DFT results

Formula & Space group & Theory & Magnetic moment [Bohr magnetons per atom] \\
\hline
Fe3Ir & I4/mmm & r²SCAN & 2.37 \\
NaCr5S8 & Cm & r²SCAN & 0.00 \\
Mn3Be2Si4 & C2/c & r²SCAN & 0.11 \\
FrCeTe2 & R-3m & r²SCAN+rVV10 & 0.00 \\
rubidium manganese bromide (RbMnBr$_{3}$) & P6$_{3}$cm & r²SCAN+U+rVV10 & 0.00 \\
Ba$_{4}$UTi$_{3}$O$_{12}$ & I4/mmm & r²SCAN+U & 0.00 \\
ScMnRh$_{2}$ & P4/mmm & r²SCAN & 1.12 \\
Y$_{4}$Mg$_{3}$Cu & P4/mmm & r²SCAN & 0.00 \\
Sc4Mg3Ag2 & C2/m & r²SCAN & 0.00 \\
Na$_{3}$NpO$_{4}$(OH)$_{2}$·6H$_{2}$O & C2/c & r²SCAN+rVV10 & 0.00 \\
SrBi$_{7}$Ti$_{6}$O$_{24}$ & P1 & r²SCAN & 0.03 \\
Mn2O(PO4)2 & Pnma & r²SCAN+U & 0.00 \\
Ba$_{6}$Sr$_{23}$ & Fm-3m & r²SCAN & 0.07 \\
La$_{2}$TiRh$_{4}$Sb$_{3}$ & P-4m2 & r²SCAN & 0.18 \\
Cr$_{4}$ZnAlC$_{2}$ & P-6m2 & r²SCAN & 0.00 \\
KOsTeO$_{6}$ & P312 & r²SCAN & 0.00 \\